DFT results

| compound | system | method | remark | result |
|---|---|---|---|---|
| amorphous indium gallium zinc oxide with an atomic ratio of In:Ga:Zn = 3:1:2 | O atom (of a hydroxyl; neighbours Zn at 2.07 Å (which has 4 O), Zn at 2.07 Å (4 O), In at 2.26 Å (6 O); H at 0.967 Å; 0.97 Å from the defect) at an O vacancy holding two H (charge +2; as one H on metal and a hydroxyl; the missing O was bonded to 4 In; nearest metals In at 2.1 Å, In at 2.3 Å, In at 2.3 Å, In at 2.6 Å and Ga at 3.5 Å) | HSE06 ΔSCF on r²SCAN geometries | a learned potential made the glass; without the cell's charged background, about 0.2 eV higher per unit of positive charge | O 1s core-level shift (CLS) from the mean O binding energy in the pristine film 1.90 eV |
| non-crystalline Ga2O3 | O atom (neighbours Ga at 1.75 Å (which has 4 O), Ga at 1.80 Å (4 O); 2.48 Å from the defect) at an O vacancy holding two H (charge 0; as two H on metals; the missing O was bonded to 3 Ga; nearest metals Ga at 1.9 Å, Ga at 2.2 Å, Ga at 2.6 Å, Ga at 2.7 Å and Ga at 2.9 Å) | HSE06 ΔSCF on r²SCAN geometries | not checked against measurements; a learned potential made the glass | O 1s core-level shift (CLS) from the mean O binding energy in the pristine film -0.97 eV |
| amorphous indium gallium zinc oxide with an atomic ratio of In:Ga:Zn = 3:2:1 | O atom (neighbours Ga at 1.90 Å (which has 4 O), In at 2.28 Å (5 O), In at 2.34 Å (6 O), In at 2.35 Å (5 O); 2.48 Å from the defect) at an O vacancy (charge 0; the missing O was bonded to 4 In; nearest metals In at 1.7 Å, In at 2.1 Å, In at 2.1 Å, In at 2.3 Å and Ga at 3.3 Å) | LAK ΔSCF on r²SCAN geometries | not checked against measurements; a learned potential made the glass | O 1s core-level shift (CLS) from the mean O binding energy in the pristine film -0.25 eV |
| α-Al2O3 | Zr at the Al position adjacent to Zr at the Al position, charge -2, atom: O with 2 Al at 1.72 to 1.81 Å and 2 Zr at 2.11 to 2.13 Å, 2.1 Å from the defect | HSE06 ΔSCF on r²SCAN geometries | such values missed their lab check | change in oxygen 1s binding energy from its perfect-crystal value -2.03 eV |